Computed values

AlIn$_{4}$P$_{5}$ (R3m, #160), (11$\bar{2}$0) face, 8.2 Å slab | DFT-LDA | conduction band minimum below the vacuum level 4.22 eV
GaIn$_{5}$Te$_{2}$Se$_{4}$ (Cm, #8), atomically thin sheet, layer number N = 1 | DFT-LDA (remark: doubtful) | conduction band minimum below the vacuum level 4.62 eV
CuPt-ordered Ga$_{2}$PAs, (11$\bar{2}$0) face, 3.9 Å slab | GGA-PBE | conduction band minimum below the vacuum level 3.67 eV
Al$_{3}$As$_{2}$Sb (Imm2, #44), (100) face, 4.1 Å slab | HSE06 hybrid DFT | conduction band minimum below the vacuum level 3.44 eV